Computed values

| formula | symmetry | method | result |
|---|---|---|---|
| monoclinic LaFe4Cm3O12 | Pm, #6 | hybrid DFT (HSE06) | magnitude of the largest Cm magnetic moment within an atomic sphere 6.42 μ_B; largest magnitude of the magnetisation integrated over one Fe-centred atomic sphere 3.98 μ_B |
| SrNiReO6 | C2 | hybrid DFT (HSE06) | largest magnitude of the magnetisation integrated over one Ni-centred atomic sphere 0.89 μ_B |
| triclinic MgV5O12 | P1, #1 | hybrid DFT (HSE06) | largest magnitude of the magnetisation integrated over one V-centred atomic sphere 1.48 μ_B |
| monoclinic NaV(HPO4)2 | C2/c, #15 | hybrid DFT (HSE06) | largest magnitude of the magnetisation integrated over one V-centred atomic sphere 1.55 μ_B |
| monoclinic BaAg(SO4)2 | C2/m, #12 | hybrid DFT (HSE06) | largest magnitude of the magnetisation integrated over one Ag-centred atomic sphere 0.57 μ_B |
| monoclinic Li5IrO6 | C2/m, #12 | hybrid DFT (HSE06) | largest magnitude of the magnetisation integrated over one Ir-centred atomic sphere 0.82 μ_B; largest magnitude of the magnetisation integrated over one O-centred atomic sphere 0.20 μ_B |
| LiRuO4 | Cmcm | hybrid DFT (HSE06) | largest magnitude of the magnetisation integrated over one Ru-centred atomic sphere 0.39 μ_B; largest magnitude of the magnetisation integrated over one O-centred atomic sphere 0.11 μ_B |
| Fr2BiF6 | P-3m1 | hybrid DFT (HSE06) | largest magnitude of the magnetisation integrated over one Bi-centred atomic sphere 0.15 μ_B; largest magnitude of the magnetisation integrated over one F-centred atomic sphere 0.12 μ_B |
| CoV2O6·2H2O | Pnma | hybrid DFT (HSE06) | largest magnitude of the magnetisation integrated over one Co-centred atomic sphere 2.63 μ_B |
| triclinic Zn2FeV3O11 | P-1, #2 | hybrid DFT (HSE06) | largest magnitude of the magnetisation integrated over one Fe-centred atomic sphere 3.96 μ_B |
| cubic Ra2CrNpO6 | Fm-3m, #225 | hybrid DFT (HSE06) | largest magnitude of the magnetisation integrated over one Cr-centred atomic sphere 2.49 μ_B; largest magnitude of the magnetisation integrated over one Np-centred atomic sphere 1.82 μ_B |
| rhombohedral Ba2Ta3WO12 | R-3m, #166 | hybrid DFT (HSE06) | largest magnitude of the magnetisation integrated over one W-centred atomic sphere 0.44 μ_B |
| monoclinic K3NiPd3O8 | C2/m, #12 | hybrid DFT (HSE06) | largest magnitude of the magnetisation integrated over one Ni-centred atomic sphere 1.70 μ_B; largest magnitude of the magnetisation integrated over one Pd-centred atomic sphere 0.58 μ_B; largest magnitude of the magnetisation integrated over one O-centred atomic sphere 0.15 μ_B |
| monoclinic Li5Ni4CoO10 | C2/m, #12 | hybrid DFT (HSE06) | largest magnitude of the magnetisation integrated over one Ni-centred atomic sphere 0.91 μ_B; largest magnitude of the magnetisation integrated over one O-centred atomic sphere 0.22 μ_B |
| monoclinic Li4FeRuO6 | C2, #5 | hybrid DFT (HSE06) | largest magnitude of the magnetisation integrated over one Fe-centred atomic sphere 4.00 μ_B; largest magnitude of the magnetisation integrated over one Ru-centred atomic sphere 1.68 μ_B |
| orthorhombic CaFeO(AsO4) | P212121, #19 | hybrid DFT (HSE06) | largest magnitude of the magnetisation integrated over one Fe-centred atomic sphere 3.88 μ_B |